Task: estimate the DFT (PBEsol) result for Pca2₁ HfO2 with 3.12% Be on cation sites, compensated by vacancies on 1.56% of O sites (clamped to the polar phase's (001) plane at +2% biaxial strain, in its own lowest orientation, one quasi-random Hf31BeO63 cell) (remark: not checked against measurements).
Answer: total energy difference with respect to the Pca2_1 ferroelectric film -4.3 meV per formula unit

Task: estimate the LAK on r²SCAN geometries result for an O atom (neighbours Ga at 1.91 Å (which has 4 O), Ga at 1.94 Å (4 O), Zn at 2.04 Å (4 O), In at 2.28 Å (5 O); 3.13 Å from the defect) at an O vacancy holding one H (charge +1; as H on metal; the missing O was bonded to 2 In and 2 Zn; nearest metals In at 1.9 Å, Zn at 2.0 Å, Zn at 2.2 Å, In at 3.0 Å and Ga at 3.0 Å) in amorphous In-Ga-Zn oxide (In:Ga:Zn = 1:1:4) (remark: such values missed their lab check; a learned potential made the glass).
Answer: NQCC C_Q for ¹⁷O -2.52 MHz and ηQ 0.64